Calculated properties

Q: What does DFT-HSE06 give for Rb2AgAsCl6 in Fm-3m?
A: The theoretical electronic band gap is 1.98 eV.